{"compound": "a free-standing (112) film of 8 cation layers cut from tetragonal (P42/nmc) ZrO2", "system": "indexed on a 3.6 × 3.6 × 5.2 Å cell, with 1 × (O replaced by NH) on each face per 37 Å² cell", "method": "r2SCAN+rVV10", "remark": "not checked against measurements", "longitudinal surface stress along the 5.08 Å edge of the surface cell (negative if compressive) [N/m]": -2.66, "surface stress perpendicular to the 5.08 Å cell edge (tensile positive) [N/m]": 7.73, "magnitude of the shear component of the surface stress along the 5.08 Å axis [N/m]": 0.02}